Simulation summary

## β-Si3N4 in P63/m, (0001) surface, 5.9 Å film
GGA-PBE results
ionisation energy: 6.15 eV

## (112̄0)-oriented Mg₂PCl surface in P6̄m2, 4.5 Å thin film
LDA results
ionisation energy: 5.54 eV

## (112̄0)-oriented MnSiSb₂ surface in P3m1, 4.0 Å thin film
LDA results
ionisation energy: 4.82 eV

## Ge₁₀SiCP₁₂, two-dimensional crystal
PW91 results
ionisation energy: 5.72 eV

## Ge2STe in R3m, (11-20) surface, 8.0 Å film
HSE06@PBE results
ionisation energy: 4.99 eV

## SiO2 in P21, (100) surface, 13.1 Å film
GGA-PBEsol results
ionisation energy: 6.47 eV
measured: SiO2 (amorphous): ionisation energy = 9.4 eV

## Hf2ZrS6 in C2/m, sheet, 2 layers
LDA results
ionisation energy: 6.50 eV

## (101̄1)-oriented ilmenite-type sodium niobate surface in R3̄, 17.7 Å thin film
GGA-PBEsol results
ionisation energy: 6.54 eV

## CuPt-ordered In2PAs in R3m, (11-20) surface, 4.2 Å film
GGA-PBE results
ionisation energy: 5.31 eV

## boron antimonide, two-dimensional crystal
GGA-PBE results
ionisation energy: 4.51 eV

## SrSnSe₂ (strontium tin selenide) in R3̄m, (112̄0) surface plane, 8.8 Å thin film
GGA-PBE results
ionisation energy: 4.09 eV

## (100)-oriented BiCuSeO surface in P4/nmm, 9.7 Å thin film
r²SCAN results
ionisation energy: 4.25 eV

## PtSSe, two-dimensional crystal
GGA-PBEsol results
remark: doubtful
ionisation energy: 6.31 eV

## MgZnO₂ (magnesium zinc oxide) in P4/mmm, (110) surface plane, 8.5 Å thin film
PBE+D3 results
ionisation energy: 4.48 eV

## (100)-oriented LiBiSeTe surface in Pmn2₁, 6.7 Å thin film
SCAN results
ionisation energy: 5.06 eV

## Cs₂AgGaCl₆ (cesium silver gallium chloride) in P3̄m1, (112̄0) surface plane, 11.1 Å thin film
GGA-PBE results
ionisation energy: 5.59 eV

## tetragonal bismuth oxyiodide in P4/nmm, two-dimensional crystal, 2-layer stack
revPBE+D3(BJ) results
ionisation energy: 6.49 eV

## Mg2Cd2HgTeSe4 in C2, (100) surface, 14.5 Å film
optB88-vdW results
remark: doubtful: the cells may differ in a second way, such as a distortion that only some of them made, so their differences needn't come from the stated change
ionisation energy: 5.66 eV

## YSc₂InN₄ (yttrium scandium indium nitride) in I4̄m2, (100) surface plane, 9.3 Å thin film
RPBE results
ionisation energy: 3.29 eV

## InGaS₂ (indium gallium sulfide) in R3m, two-dimensional crystal, 2-layer stack
PBE0@PBE results
remark: doubtful
ionisation energy: 6.50 eV

## (101̄0)-oriented wurtzite zinc sulfide surface, 6.7 Å thin film
PBE0@PBE results
ionisation energy: 7.24 eV
measured: ZnS (phase not stated): ionisation energy = 7.6 eV

## matlockite (PbFCl) in P4/nmm, (100) surface plane, 6.1 Å thin film
GGA-PBEsol results
ionisation energy: 6.25 eV

## (001)-oriented rutile tin dioxide surface in P4₂/mnm, 8.0 Å thin film
WC results
ionisation energy: 6.38 eV
measured: SnO2 (P42/mnm): ionisation energy = 7.9 eV (valence band maximum relative to vacuum)

## hexagonal CdH₂O₂, two-dimensional crystal, 3-layer stack
r2SCAN+rVV10 results
ionisation energy: 4.50 eV

## CaZn₃O₄ (calcium zinc oxide) in Amm2, (010) surface plane, 11.8 Å thin film
rSCAN results
ionisation energy: 5.53 eV

## germanium dioxide, film with its surfaces parallel to the (001) planes, t ≈ 11 Å, outermost O atoms replaced with S
PBE0@PBE results
ionisation energy: 8.19 eV

## BiSb₃Se₃Te₃ in Pm, two-dimensional crystal, 1 monolayer
PBE+D3(BJ) results
remark: doubtful
ionisation energy: 5.01 eV

## InGa₂As₃ (indium gallium arsenide) in I4̄m2, (100) surface plane, 4.2 Å thin film
RPBE results
ionisation energy: 4.89 eV

## (111)-oriented antifluorite rubidium sulfide surface, 13.6 Å thin film
GGA-PBE results
ionisation energy: 2.88 eV

## Sr₂MgH₆ (strontium magnesium hydride) in P3̄m1, (101̄0) surface plane, 18.7 Å thin film
GGA-PBE results
ionisation energy: 2.79 eV

## InGaN₂ (indium gallium nitride), film with its surfaces parallel to the (010) planes, roughly 12 angstroms thick, using the ordered phase's crystallographic axes
HSE06@PBE results
ionisation energy: 5.86 eV

## vacancy-ordered double perovskite Rb2TiCl6 in Fm-3m, (111) surface, 11.8 Å film
GGA-PBEsol results
ionisation energy: 6.60 eV